ordered Mg$_{0.2}$Zn$_{0.8}$O (Cm), ε$_{biax}$ = -3.6% in the (100) plane, all other strains zero by rigid-ion Morse (force field) -> strain energy E$_{s}$ 33.92 meV/atom, mean in-plane stress (negative in compression) -13.92 GPa